[PBEsol ΔSCF on r2SCAN geometries] zinc-blende CdTe (space group F-43m), F on Te's site next to a vacancy of Cd, charge +1, atom: Cd with 1 F at 2.20 Å and 3 Te at 2.80 to 2.92 Å, 2.2 Å from the defect (remark: such values missed their lab check, which had only other elements): core-level Cd 3d binding-energy shift (relative to the perfect crystal) = 0.21 eV